Simulation summary

We ran rev-vdW-DF2//r2SCAN+rVV10 on MeCHO adsorbed on amorphous SiO2 with 4.1 Si-CH3 per nm² (associative (non-dissociative) adsorption at 0.69 nm⁻²) (remark: not checked against measurements; one small patch, and a learned potential made the glass; at best metastable, as a reacted form is lower in r2SCAN+rVV10) and found that its Ead (negative values indicate attraction to the surface) is -0.45 eV.